Simulation summary

HSEsol predicts that tetragonal Ti2LaNaO6 (No. 123) (-1.6% uniaxial strain along [110]) has a calculated smallest direct gap of 3.600 eV.
PBEsol gives tetragonal GaMn2Ta (No. 123) a bulk modulus of 214 GPa.
OFR2 gives tetragonal TiZr4C4 (No. 87) (remark: doubtful: it includes the strain energy of another functional's geometry) a formation energy of -0.94 eV/atom.
PBEsol predicts that orthorhombic SrBaP2F10 (No. 44) (remark: doubtful: it relaxed to a cell whose proportions differ from the given one's by over 8%) has a hole mass (harmonic mean over directions) of 1.272 m_e.